Computed values

HSE06 gives W2B (I4/mcm, tetragonal) (+1.5% uniaxial strain along [100]) a lowest optical phonon at the zone centre (negative if imaginary) of -82.28 cm⁻¹.

WC predicts that MnRhPtAl (F-43m, cubic) has a density of states within about 0.2 eV of the Fermi level of 0.513 states/eV per atom, a mean Fermi velocity of 4.380 10⁵ m/s, a spin polarisation near the Fermi level of -15.62 % and a largest spin moment on one atom of 3.695 μB.

r2SCAN predicts that Sc3S2 (R-3m, rhombohedral) (+6.75% shear strain between [11-20] and [0001]) has a density of states within about 0.2 eV of the Fermi level of 0.871 states/eV per atom, an energy relative to the unstrained cell of 15.54 meV/atom and a shear stress of 3.599 GPa.

r2SCAN gives CdHgZnSe3 (Cm, monoclinic) a volume of 27 Å³/atom.